Computed values

formula & case & functional & remark & result \\
\hline
bare Ru(0001) surface & reaction Ru(EtCp)2 → C14H17Ru* + H* (by C-H scission; Ru(EtCp)2 = bis(ethylcyclopentadienyl)ruthenium) at a full inhibitor layer of 1-hexene (bound by BuCHCH2 → C6H11* + ½ H2; 4.4 per nm²), 1.57 nm² periodic slab, gas held at 10 Pa & transition-state theory on optB88-vdW//r²SCAN+rVV10 & not checked against measurements; assumes that the H is carried off; with estimated vibrations & log10 of the net rate per site in s⁻¹, ignoring competing reactions (150 °C) -14.3; log10 of the net rate per site in s⁻¹, ignoring competing reactions (250 °C) -11.9; log10 of the net rate per site in s⁻¹, ignoring competing reactions (350 °C) -10.2 \\
amorphous HfO$_2$ surface with an OH density of 6.7 nm⁻² & reaction C6H15Si* + H2O → C6H16OSi + H* at a full inhibitor layer of butyl(dimethylamino)dimethylsilane (bound by SiMe2(nBu)(NMe2) + H* → SiC6H15* + C2H7N; 2.5 per nm²), 1.19 nm² surface unit cell & ωB97M-V//r²SCAN+rVV10 & r2SCAN+rVV10 missed its lab check on layers' densities and losses; one patch of a glass that a learned potential made & reaction energy (from the separated reactants to the adsorbed products) -0.16 eV \\